Calculated properties

CdGeZn$_2$Sn$_2$O$_8$ (space group C2/m) was studied in optB88-vdW, where its formation energy from the elements equals -1.6 eV/atom.
Within MACE-MPA-0 (machine-learned potential), a MgCu(110) slab (space group P4mm) (6.6 Å slab) is found to have a surface energy σ of 0.9 J/m².
GeSb$_2$Se$_4$ (space group R3m) was studied in TPSS, where its calculated widest band gap in the vicinity of the Fermi level equals 0.337 eV and its calculated energy gap between occupied and unoccupied states equals 0.337 eV.
The (001) surface of Ag (space group Fm-3m) (16.2 Å film) was studied in GGA-PBE, where its work function φ equals 4.1 eV. As measured, it has a work function of 4.64 eV (fcc, single crystal, (001) face).
The (11-20) surface of TiW2 (space group P-3m1) (8.9 Å film) was studied in GGA-PBE, where its work function φ equals 4.6 eV.
Within GGA-PBE, niobium replacing hafnium (site 2 of 2) in Hf$_3$TiC$_4$ (space group Cmmm) (16.7% Nb doping) is found to have a D(E) averaged from about 0.4 eV below to about 0.4 eV above E$_F$ of 0.184 states/eV per atom.
A neutral P vacancy in WP (space group I41md) (36-atom cell, W-rich) was studied in GGA-PBEsol, where its ΔE$_f$ equals 1.5 eV.
Within r²SCAN, a neutral Ti vacancy in Ti2AlC MAX phase (space group P63/mmc) (32-atom cell) is found to have a D(E) averaged from about 0.4 eV below to about 0.4 eV above E$_F$ of 0.504 states/eV per atom.